First-principles data

## VWNbTaS8 (Pmm2, No. 25)
rVV10 results
volume: 19 Å³/atom

## Ru5Nb3B2 (P4/mbm, No. 127), neutral point defect O(i), 40-atom host supercell, chemical potentials taken from the elemental phases
PBEsol results
defect formation energy: -0.8 eV